Calculated properties

Within PBEsol with spin–orbit coupling, AuIn2 (space group Fm-3m) is found to have a phonon energy ħω below which 50% of the resistivity ρ(77 K) arises of 7.7 meV.

Heusler AlTiCu2 was studied in r2SCAN, where its phonon energy ħω below which 50% of the resistivity ρ(77 K) arises equals 12 meV.

NdPtAl intermetallic (space group Pnma) was studied in r2SCAN, where its phonon energy ħω below which 50% of the resistivity ρ(77 K) arises equals 9.2 meV.

Within r2SCAN, the silver bismuth selenide Ag3BiSe4 (space group I-42m) is found to have a phonon energy ħω below which 50% of the resistivity ρ(77 K) arises of 4.2 meV.